conversion of HF and Si(OH)₃(SiH₂OH) to SiH₃(OH) and SiF(OH)₃ in an aqueous medium, 1 molar in pure water, molecules treated as undissociated, explicit solvent omitted / LC-ωPBE-D3(BJ)/SMD//B3LYP-D4 (remark: checked against only a few measurements; the continuum hydrates HF too weakly) / Gibbs free energy change for the reaction at 25 °C: -157.8 kJ/mol
the aqueous reaction CH3C(O)OOH + SiH(OH)2(SiH3) → CH3COOH + SiH(OH)2(OSiH3), undissociated molecules at 1 mol/L in pure water, no explicit solvent / r2SCAN-D4/SMD//B3LYP-D4 (remark: checked against only a few measurements) / Gibbs free energy change for the reaction at 25 °C: -533.2 kJ/mol